Hg7BiO8 in Cm (close pair) was studied in DFT-r2SCAN (remark: doubtful: it includes the strain energy of another functional's geometry), where its interaction energy of the pair (negative for attraction) equals -0.613 eV.
Y6Sc6ON11 in C2 (middle pair) was studied in DFT-HSE06 (remark: doubtful: it includes the strain energy of another functional's geometry), where its interaction energy of the pair (negative for attraction) equals 0.351 eV.
CdIn5Al6N12 in Pmm2, no. 25 (distant pair) was studied in MS1 (remark: doubtful: it includes the strain energy of another functional's geometry), where its interaction energy of the pair (negative for attraction) equals 0.032 eV.
Within DFT-PBEsol, Ga6AlCN6 in C2, no. 5 (short dopant–dopant distance) (remark: doubtful) is found to have an interaction energy of the pair (negative for attraction) of -0.918 eV.
La3Ni3Au3Sn5Sb in P2, no. 3 (distant pair) was studied in DFT-PBEsol (remark: doubtful: the reference from which the result counts may be unsound), where its interaction energy of the pair (negative for attraction) equals -0.001 eV.
Within MACE-MPA-0 (machine-learned potential), Sr4Pt2Cu6PbAs7 in C2, no. 5 (short dopant–dopant distance) (remark: doubtful: the cells may differ in a second way, such as a distortion that only some of them made, so their differences needn't come from the stated change) is found to have an interaction energy of the pair (negative for attraction) of -0.207 eV.
Within r2SCAN+SOC, Cu6As2PS7 in P1, no. 1 (short dopant–dopant distance) (remark: doubtful: it includes the strain energy of another functional's geometry) is found to have an interaction energy of the pair (negative for attraction) of -0.131 eV.
Ta4SbS7 in C2/m, no. 12 (short dopant–dopant distance) was studied in HSE06+D3(BJ) (remark: doubtful: it includes the strain energy of another functional's geometry), where its interaction energy of the pair (negative for attraction) equals -0.246 eV.
Within DFT-HSE06, Mg5PbNb2Ir8 in Fmm2 (close pair) (remark: doubtful: it includes the strain energy of another functional's geometry) is found to have an interaction energy of the pair (negative for attraction) of 1.034 eV.
Sr4Pd6Cu2SnSb7 in Cm, no. 8 (middle dopant–dopant configuration) was studied in PET-OMat-S (machine-learned potential) (remark: doubtful: the cells may differ in a second way, such as a distortion that only some of them made, so their differences needn't come from the stated change), where its interaction energy of the pair (negative for attraction) equals -0.374 eV.
Within DFT-HSE06, Nb4AgAu11 in Cm, no. 8 (distant pair) (remark: doubtful: it includes the strain energy of another functional's geometry) is found to have an interaction energy of the pair (negative for attraction) of -0.426 eV.
Ru5PdGa5Pb in C2 (close pair) was studied in r2SCAN+SOC (remark: doubtful: it includes the strain energy of another functional's geometry), where its interaction energy of the pair (negative for attraction) equals -0.059 eV.
Sc3Ru3ZnGa8 in R3m (middle pair) was studied in PET-MAD-S 1.6 (machine-learned potential) (remark: doubtful: the cell, or its vacuum, may be too small for this result), where its interaction energy of the pair (negative for attraction) equals 0.256 eV.
Within MACE-MPA-0 (machine-learned potential), Ag7HgAl4 in C2/m, no. 12 (distant pair) is found to have an interaction energy of the pair (negative for attraction) of 0.006 eV.
Within r2SCAN+rVV10, Mg11MnB4N12 in Amm2, no. 38 (distant pair) (remark: doubtful: the cell, or its vacuum, may be too small for this result) is found to have an interaction energy of the pair (negative for attraction) of 0.053 eV.
Within r2SCAN+D4, In2CdGa5Se6S2 in Cm, no. 8 (distant pair) (remark: doubtful: it includes the strain energy of another functional's geometry) is found to have an interaction energy of the pair (negative for attraction) of 0.102 eV.